DFT results

compound  space group  method  c$_{33}$ [GPa]  c$_{44}$ [GPa]  ν$_H$  polycrystalline longitudinal elastic wave velocity v$_l$ [km s⁻¹]  transverse acoustic velocity v$_T$ in polycrystalline form [km s⁻¹]  Debye temperature (elastic) [K]  measured
defect chalcopyrite CdGa$_2$S$_4$  I-4  AM05  54.18  32.84  0.256  4.128  2.363  276.2  CdGa2S4 (phase not stated): Debye temperature = 394 K (100 K, calorimetric, effective value from heat capacity at the stated temperature)
Cd$_2$MgTe$_3$  I-4m2  r²SCAN  49.78  19.55  0.342  3.398  1.667  170.8  -